Formula & Space group & Functional & Remark & Result \\
\hline
ordered Mg₀.₂₅Zn₀.₇₅Se & P3m1, no. 156 & MS1 & - & harmonic average of the effective mass of holes over crystal directions 0.359 m₀ \\
MgGe₂O₅ & Cmcm, no. 63 & r2SCAN & doubtful & harmonic average of the effective mass of holes over crystal directions 2.156 m₀ \\
ordered Li₀.₂₅Na₀.₇₅I & I4̄2m, no. 121 & PBEsol & - & harmonic average of the effective mass of holes over crystal directions 1.192 m₀; Voigt–Reuss–Hill shear modulus 1.89 GPa; Young's modulus (Voigt–Reuss–Hill average) 5.40 GPa; elastic stiffness constant C11 14.04 GPa; elastic stiffness constant C12 11.72 GPa; elastic stiffness constant C13 11.68 GPa \\
Mo3S5Te & Cm & rVV10 & - & harmonic average of the effective mass of holes over crystal directions 0.890 m₀ \\
Be₂Zn₂Te₃Se & Pm, no. 6 & PBEsol & - & harmonic average of the effective mass of holes over crystal directions 0.323 m₀; Voigt–Reuss–Hill shear modulus 31.99 GPa; Young's modulus (Voigt–Reuss–Hill average) 81.03 GPa; frequency of the highest optical mode at Γ in the computed cell 490.6 1/cm; enthalpy of mixing ΔH_mix from the Pmc21 end members BeZnTe₂ and BeZnSe₂ 27.74 meV/atom; Hill-averaged Poisson ratio 0.267 \\
half-Heusler LiCaP & F4̄3m, no. 216 & LDA & doubtful & harmonic average of the effective mass of holes over crystal directions 2.292 m₀ \\
BaSr₃CaTe₅ & Cm, no. 8 & PBEsol & - & harmonic average of the effective mass of holes over crystal directions 0.333 m₀; frequency of the highest optical mode at Γ in the computed cell 165.7 1/cm; enthalpy of mixing ΔH_mix from the C2/m end members BaCa₄Te₅ and BaSr₄Te₅ 4.406 meV/atom \\
AlGa₄N₃O₃ & Pmm2, no. 25 & HSE06 & doubtful & harmonic average of the effective mass of holes over crystal directions 2.275 m₀ \\
In4Se5S & Cm & rVV10 & doubtful: the gap is so narrow that the bands may be inverted & harmonic average of the effective mass of holes over crystal directions 0.584 m₀ \\
Ca₄TaNbN₆ & C2, no. 5 & r2SCAN & - & harmonic average of the effective mass of holes over crystal directions 0.572 m₀ \\
CsBeCl₃ & Cmc2₁, no. 36 & EV93 & - & harmonic average of the effective mass of holes over crystal directions 2.627 m₀ \\
LiCa2SbO & P4/mmm & LDA & doubtful: the gap is so narrow that the bands may be inverted & harmonic average of the effective mass of holes over crystal directions 0.092 m₀ \\